DFT results

We ran r²SCAN on BiIn2GaO6 [R3] and found that its hole mass (harmonic mean over directions) is 1.958 m_e.

We ran r²SCAN on SrPbZr2O6 [#123] (remark: doubtful) and found that its hole mass (harmonic mean over directions) is 1.510 m_e.

We ran vdW-DF-cx on Hf3Si3N8 [#146] and found that its hole mass (harmonic mean over directions) is 1.477 m_e.

We ran rVV10 on ScAl3N4 [#215] (with the lattice vectors of GaAl3N4) and found that its hole mass (harmonic mean over directions) is 1.984 m_e.

When W3MoSe8 [#25] is calculated with GFN1-xTB (tight binding), the hole mass (harmonic mean over directions) is 0.761 m_e.

We ran r2SCAN+D3(BJ) on Mo2S3Te [P3m1] (-4.5% biaxial strain in the (0001) plane) and found that its hole mass (harmonic mean over directions) is 0.842 m_e, its energy relative to the unstrained cell is 68.82 meV/atom and its mean in-plane stress, positive in tension is -13.47 GPa.

We ran GGA-PBE on In3GaP4 [#8] (-0.75% equibiaxial strain in (001)) and found that its hole mass (harmonic mean over directions) is 0.154 m_e, its energy relative to the unstrained cell is 1.054 meV/atom and its mean in-plane stress, positive in tension is -0.872 GPa.

We ran GGA-PBE on Cu2InGaO4 [#51] (remark: doubtful) and found that its hole mass (harmonic mean over directions) is 2.986 m_e.

We ran PBE+D3(BJ) on W4S3Se5 [#6] (+2.4% shear deformation between [010] and [001]) and found that its hole mass (harmonic mean over directions) is 0.747 m_e, its energy relative to the unstrained cell is 0.779 meV/atom and its shear stress is 0.540 GPa.

We ran GLLB-SC on B1 SrSe and found that its hole mass (harmonic mean over directions) is 0.520 m_e.

We ran GGA-PBE on BaSrF2Cl2 [#74] (+1% axial strain along [010] at fixed cross-section) and found that its hole mass (harmonic mean over directions) is 1.581 m_e, its energy relative to the unstrained cell is 0.275 meV/atom and its uniaxial stress, positive in tension is 0.670 GPa.

When Al2PAs [#156] (+1.2% shear deformation between [0001] and [1-100]) is calculated with r²SCAN, the hole mass (harmonic mean over directions) is 0.384 m_e, the energy relative to the unstrained cell is 0.373 meV/atom and the shear stress is 0.460 GPa.

We ran WC on YSc2InN4 [#119] and found that its hole mass (harmonic mean over directions) is 0.329 m_e.

We ran LDA on Zr2GeSiO8 [#65] and found that its hole mass (harmonic mean over directions) is 1.751 m_e.

When YSc2Ga3N6 [#8] (with the lattice vectors of YSc2In3N6) is calculated with r²SCAN, the hole mass (harmonic mean over directions) is 0.734 m_e.

When In3AlP3As [#156] is calculated with LDA, the hole mass (harmonic mean over directions) is 0.120 m_e.

We ran GGA-PBEsol on Sr2HfTiO6 [#124] (remark: doubtful) and found that its hole mass (harmonic mean over directions) is 2.130 m_e.

We ran revPBE+D3(BJ) on Cu2GaBTe4 [#82] and found that its hole mass (harmonic mean over directions) is 0.224 m_e.

When SrBeS4 [#14] is calculated with GGA-PBE, the hole mass (harmonic mean over directions) is 0.859 m_e.

We ran r²SCAN on In2GaAlP4 [#115] and found that its hole mass (harmonic mean over directions) is 0.244 m_e.

When MgCdTe2 [#156] (-0.75% equibiaxial strain in (0001)) is calculated with WC, the hole mass (harmonic mean over directions) is 0.281 m_e.

We ran GGA-PBEsol on GeSiS2Se2 [#5] (uniaxial strain ε = +1% along [001]) and found that its hole mass (harmonic mean over directions) is 1.036 m_e, its energy relative to the unstrained cell is 0.209 meV/atom and its uniaxial stress, positive in tension is 0.270 GPa.

When GaAlO3 [#8] (under 3 GPa) is calculated with PBEsol+D3(BJ) (remark: doubtful), the hole mass (harmonic mean over directions) is 3.443 m_e.

When Sc2AlInN4 [#25] is calculated with GGA-PBEsol (remark: doubtful), the hole mass (harmonic mean over directions) is 0.576 m_e.